formula, symmetry, theory, optical dielectric constant calculated with r2SCAN
CdZnGe2O6, "C2/c, No. 15", DFT-r2SCAN, 3.77
TlAsTe2, "P2/c, No. 13", DFT-r2SCAN, 25.24
Cs3Rb(O2)2, C2, DFT-r2SCAN, 2.98
YAgO2, "R-3m, No. 166", DFT-r2SCAN, 4.60
NaSbBr2F2, "C2/c, No. 15", DFT-r2SCAN, 3.56
Na2AgAs, "Cmcm, No. 63", DFT-r2SCAN, 9.65
Na2LiNbS4, "I-4, No. 82", DFT-r2SCAN, 3.82
KSnGeH, "P3m1, No. 156", DFT-r2SCAN, 10.01
AlTeI, "P63mc, No. 186", DFT-r2SCAN, 5.29
InGaPS, "P-3m1, No. 164", DFT-r2SCAN, 7.87
rhombohedral KIO3, "R3m, No. 160", DFT-r2SCAN, 3.41
colquiriite LiCaAlF6, -, DFT-r2SCAN, 2.00